Simulation summary

1. Ti4GeSi3 in P21/m, (014) surface, terminated by GeSi3 over 4 Ti: r2SCAN meta-GGA isotropic surface stress f (tensile positive) 2.2 N/m
2. Y3Ni4Al2 in C2/m, (010) surface, terminated by Y3Ni4Al2 over Y3Ni4Al2: r2SCAN meta-GGA isotropic surface stress f (tensile positive) 1.2 N/m
3. selenium dioxide (SeO2) in P212121, (010) surface, terminated by Se over O: r2SCAN+rVV10 isotropic surface stress f (tensile positive) -0.2 N/m
4. ZrRhSi in Pnma, (001) surface, terminated by Zr over Si: r2SCAN meta-GGA isotropic surface stress f (tensile positive) 1.5 N/m
5. La3GaOS5 in Pnma, (001) surface, ending in S over GaS: r2SCAN meta-GGA isotropic surface stress f (tensile positive) 1.9 N/m